Calculated properties

| Formula | System | Functional | Remark | Result |
|---|---|---|---|---|
| bare GaAs (001) slab with a c(4×4)β surface reconstruction | reaction Sb2(g) → Sb2* (adsorption of a growth species), 1.28 nm² cell | RPBE//r2SCAN+rVV10 | not checked against measurements; a bond of the slab itself opens; includes a rearrangement of the surface | adsorption energy (negative values indicate binding) -0.82 eV |
| one CH$_{4}$ molecule on free-standing monolayer 1H-MoS$_{2}$ with a hole of one ring (three Mo and three S columns) | - | RPBE-D3(0) on r2SCAN+rVV10 geometries | r2SCAN+rVV10 missed its lab check on the few such cases measured; the empty sheet may be in a higher spin state; the well may be in a higher spin state; the molecule can also react with the sheet | physisorption energy (negative if bound) -0.330 eV |
| chlorine atom adsorbed on the (111) surface of molybdenum | 1.9 Cl atoms/nm², most stable site | r2SCAN+rVV10 on rescaled rev-vdW-DF2 geometries | the same calculation in rev-vdW-DF2 missed its lab check on pure metals | adsorption energy of Cl from gaseous HCl with release of ½ H$_{2}$(g), negative for exothermic adsorption -2.32 eV |